Computed values

* Mg6HfO8 (Fm-3m): HSE06+BSE refractive index at 589 nm with excitons 1.865
* ZnMgS2 (I-42d), +3% uniaxial strain parallel to [110]: HSE06+BSE refractive index at 589 nm with excitons 2.356
* tetragonal lead titanate: HSE06+BSE refractive index at 589 nm with excitons 2.651 [expt.: refractive index 2.668 (ceramic, at 633 nm)]
* AlSiCN (P3m1), -1.6% uniaxial strain parallel to [11-20]: HSE06+BSE refractive index at 589 nm with excitons 2.497
* Ba2LuAsO6 (Fm-3m): HSE06+BSE refractive index at 589 nm with excitons 2.080
* lanthanum yttrium oxide (LaYO3) (P3m1), 3:3 superlattice: HSE06+BSE refractive index at 589 nm with excitons 2.142
* HfMg4GeO8 (F-43m): HSE06+BSE refractive index at 589 nm with excitons 1.889
* Sr3Ga3Ge2SbO14 (P321), -1.5% biaxial strain in the (0001) plane: G0W0+BSE refractive index at 589 nm with excitons 1.858
* tetragonal hafnium oxide: HSE06+BSE refractive index at 589 nm with excitons 2.248 [expt.: HfO2 (phase not stated): refractive index 1.95 (infrared)]
* orthorhombic magnesium silicon nitride, (001) in-plane biaxial strain of +0.8%: HSE06+BSE refractive index at 589 nm with excitons 2.151
* orthorhombic ZnSiN2 (Pna21), +0.5% biaxial strain in the (001) plane: HSE06+BSE refractive index at 589 nm with excitons 2.299 [expt.: ZnSiN2 (Pna21): refractive index 2.205 (film, at 676.4 nm, along c, TE max guided mode, assumed to be n_z)]
* MgAs2O6 (P-31m), -0.8% uniaxial strain parallel to [11-20]: HSE06+BSE refractive index at 589 nm with excitons 1.909